Computed values

Calculations on Ag2CdSiS2Se2 [Fmm2, #42] with PET-OMAD-S (machine-learned potential) (remark: without LO-TO splitting) yield a highest zone-center phonon frequency of 460 cm⁻¹.
Calculations on CaAuAs [P-6m2, #187] (+1.5% uniaxial strain parallel to [1-100]) with PBEsol yield a lowest optical phonon at the zone centre (negative if imaginary) of 24.10 cm⁻¹.
Calculations on La2Y2O [P4/mmm, #123] with r2SCAN yield a formation energy of -1.25 eV per atom.
Calculations on Sc2RuAl [Fm-3m] with r2SCAN yield a resistivity at 300 K of 19.5 μΩ cm.
Calculations on IrPd [P-6m2, #187] with PBEsol yield a density of 17.36 g/cm³, a mean distance to the nearest neighbour of 2.718 Å, a lattice constant a of 2.718 Å, a lattice constant c of 4.465 Å and a mean distance from the Ir site to its 12 nearest neighbours of 2.723 Å.
With HSE06, we obtain for ordered AuZn2Ge0.5Si0.5 [P-6m2, #187] (remark: doubtful) a density of states within about 0.2 eV of the Fermi level of 0.405 states/eV per atom.
Calculations on Mg2PtO4 [Cmmm] with GW (G0W0@HSE06) yield a calculated smallest direct gap of 4.753 eV.
Calculations on MnCoNiZn [F-43m] with WC yield a volume of 11.4 Å³ per atom.
Calculations on BaCu2TiO3Se [P1] with r2SCAN yield a volume of 17.2 Å³ per atom.
With PBEsol, we obtain for TlSrSCl [R3m, #160] a mean electron effective mass of 0.32 electron masses.
With LAK, we obtain for ordered GaSb0.5As0.5 [Cm, #8] (remark: doubtful: it includes the strain energy of another functional's geometry) an energy of mixing from GaSb and GaAs in the R-3m structure of 14.04 meV/atom.
Calculations on In4Al2NSbAs4 [Pm, #6] with r²SCAN+SOC yield a volume of 25.0 Å³ per atom.